formula & case & functional & remark & XPS binding-energy shift of O 1s from the same atom's defect-free value [eV] & O 1s ΔBE, initial-state part (with defect minus without, same atom) [eV] & screening part of the defect-induced O 1s core-level shift (same atom, with vs. without the defect) [eV] \\
\hline
Al$_{2}$O$_{3}$ on (0001)-oriented GaN & O atom (bonded to 3 Al at 1.71 to 1.93 Å; 3.0 Å from the defect's centre; 2.9 Å into the amorphous Al2O3 from the interface at the N face (000-1) of GaN) at interstitial H (charge -1; 5.0 Å into the amorphous Al2O3 from the interface at the N face (000-1) of GaN) in a stack & PBEsol ΔSCF on HSE06 geometries & atoms' shifts narrowly missed their lab check; one small model of the interface; the glass has partly ordered & -0.26 & -0.27 & 0.01 \\